a Ge1 Mn2(100) slab (I4/mmm) (8.8 Å thick film) was studied in DFT (r2SCAN) (remark: doubtful: the result may have an error that comes from the set-up or the analysis), where its maximum local spin moment equals 4.108 Bohr magnetons.
Within DFT-PBEsol, Cl2 F1 H1 K1 V1 (Pmmm) is found to have a DOS within ~0.4 eV of E_F of 0.429 states/eV per atom, an electron spin polarization in an energy window around E_F of 99.99 %, a maximum local spin moment of 1.385 Bohr magnetons and an E_mix (ref. KVF2Cl2 and KVH2Cl2, both P4/mmm) of -10.74 meV atom⁻¹.
RuCoPbO6 (P312) was studied in hybrid DFT (HSE06), where its calculated electronic band gap equals 0.00 eV.
The (100) surface of HgP2 (Pna21) (19.6 Å film) was studied in DFT (r2SCAN), where its calculated electronic band gap equals 1.44 eV.
Within DFT-PBEsol, Cr1 Mo5 P4 Zr1 (Amm2) is found to have a DOS within ~0.4 eV of E_F of 0.691 states/eV per atom, an electron spin polarization in an energy window around E_F of 18.16 %, a maximum local spin moment of 1.577 Bohr magnetons and an E_mix (ref. ZrCr6P4 and ZrMo6P4, both P-6m2) of 15.94 meV atom⁻¹.
Within DFT (LDA), a B1 silver(I) chloride(001) slab (13.6 Å thick film) is found to have an ionization energy of 5.75 eV. Experimentally, AgCl (Fm-3m) has an ionisation energy of 7.55 eV (UPS).
Within DFT (r2SCAN), a neutral Sb-on-In antisite in Al3 As2 In1 Sb2 (R3m) (calculated in a cell of 32 atoms) is found to have a mean outward relaxation of the nearest neighbours around the defect of 0.135 angstrom and a largest atomic shift in the host crystal of 0.223 angstrom.
Within DFT (r2SCAN), Zr3Co2Cu3 (P-62m) is found to have a ΔE_f of -0.14 eV atom⁻¹.
Within PBEsol+DMFT, a substitutional Co impurity at the Ta site (site 1 of 2) in triclinic bismuth tantalate (1 out of 4) is found to have a largest long-lived d-shell local moment in the paramagnetic state of 1.941 Bohr magnetons and an instantaneous d-shell moment (maximum over sites) of 2.309 Bohr magnetons.
Within DFT (r2SCAN), a substitutional Sn impurity at the Ge site in Ge2 Ni3 Ti1 (P63/mmc) (1 out of 12) is found to have a DOS within ~0.4 eV of E_F of 0.678 states/eV per atom.
A neutral Ag-site vacancy in Ag1 Cs2 F6 Sc1 (Fm-3m) (calculated in a cell of 40 atoms) was studied in MS0, where its total magnetization of the cell equals 1 Bohr magnetons and its maximum local spin moment equals 0.252 Bohr magnetons.
A substitutional C impurity at the S site (site 2 of 3) in wurtz-stannite Cu2CdSiS4 (1 out of 16) was studied in DFT (r2SCAN), where its length of lattice vector a equals 7.430 angstrom, its b-axis length equals 6.480 angstrom, its lattice constant c equals 6.218 angstrom, its avg. dopant–NN distance (4 neighbors) equals 1.959 angstrom and its volume change per atom equals -2.092 %.
The (001) surface of LaIr4B4 (P42/n) (7.9 Å film) was studied in rev-vdW-DF2, where its vacuum work function equals 4.57 eV.
Within DFT-PBEsol, a neutral Au-site vacancy in Au1 Ge1 Li2 (F-43m) (pure-element reservoirs, 32-atom supercell) is found to have an energy of formation of 1.86 eV.
Within DFT (r2SCAN), a substitutional Co impurity at the Rh site in Ga2 Ni1 Rh1 Sr1 (I-4m2) (1 out of 5) is found to have a DOS within ~0.4 eV of E_F of 0.458 states/eV per atom.
Ti6Ir5 (Cmmm) was studied in vdW-DF3-opt1 (remark: doubtful: it includes the strain energy of another functional's geometry), where its ΔE_f equals -0.78 eV atom⁻¹.
Within hybrid DFT (HSE06), a substitutional Te impurity at the As site in As1 In4 N2 Sb1 (Pmm2) (1 out of 4) is found to have a DOS within ~0.4 eV of E_F of 0.176 states/eV per atom.
Within SevenNet-l3i5 (machine-learned potential), a neutral Ni-site vacancy (next to 4 Mn, 2 Ni and 6 Pd) in Co1 Mn2 Ni3 Pd2 (Pmm2) (pure-element reservoirs, 32-atom supercell) is found to have an energy of formation of 0.59 eV.
Nb2W2O11 (R-3m) was studied in r2SCAN+rVV10, where its ΔE_f equals -2.54 eV atom⁻¹.
Within BEEF-vdW, LaCdInGaAl4 (P4mm) (remark: doubtful: the cell and its end members may not have kept one structure) is found to have an E_mix (ref. LaCdGa2Al4 and LaCdIn2Al4, both P4/mmm) of 2.896 meV atom⁻¹.
Al1 Fe1 Ga1 Ta6 (P-6) was studied in DFT-PBEsol, where its ΔE_f equals -0.19 eV atom⁻¹.
A neutral Al-site vacancy (next to 11 Al, 1 Cu, 1 Ir and 2 Pt) in Al8 Cu1 Ir1 Pt2 (C222) (calculated in a cell of 36 atoms) was studied in hybrid DFT (HSE06), where its DOS within ~0.4 eV of E_F equals 0.307 states/eV per atom.
Within mBJ, Al1 N1 O1 Zn1 (Pca21) is found to have an electron effective mass of 0.36 m_0.
Within hybrid DFT (HSE06), ZnGa2S2Se2 (P1) is found to have a calculated electronic band gap of 2.88 eV.
Within hybrid DFT (HSE06), a substitutional Bi impurity at the Sb site in Sb1 Y1 Zr1 (I4/mmm) (1 out of 10) is found to have a DOS within ~0.4 eV of E_F of 0.800 states/eV per atom.
Co8 In3 Mn4 Zn1 (Pm-3m) was studied in DFT (LDA), where its magnetic moment per atom equals 0.99 μ_B/atom.
Within DFT-PBEsol, a (110) film of YAuAgIn (about 10 Å thick, with Pd for the outermost Ag) is found to have an average nearest-neighbor distance of 2.864 angstrom, a height difference Δz between the highest and lowest atoms of 7.535 angstrom and a distance from a substituted site to the nearest host atom in the film of 2.764 angstrom.
The (010) surface of Ga2SSe2 (Cm) (7.5 Å film) was studied in hybrid DFT (HSE06), where its ionization energy equals 6.69 eV.
Within BLYP, In5 Sr1 (P6/mmm) is found to have a DOS within ~0.2 eV of E_F of 0.486 states/eV per atom.
a lithium azide(11-20) slab (R-3m) (9.7 Å thick film) was studied in PBEsol+D3(BJ), where its E_vac − E_CBM equals 2.41 eV.
Within SCAN+rVV10, a neutral Sr vacancy in SrH2S2 (P-3m1) (45-atom cell) is found to have a total magnetization of the cell of 2 Bohr magnetons and a maximum local spin moment of 0.215 Bohr magnetons.
As2 Cd2 Ge1 P2 Sn1 (C2) was studied in MACE-MPA-0 (machine-learned potential), where its ΔE_f equals -0.10 eV atom⁻¹.